Computed values

Br3ClI8 [P1] by r²SCAN+D3(BJ) → hole eff. mass (directional harmonic avg.) 2.196 m_0, frequency of the highest optical mode at Γ in the computed cell 226.0 cm-1, mixing energy relative to I2Br and I2Cl in the P1 structure 3.542 meV atom⁻¹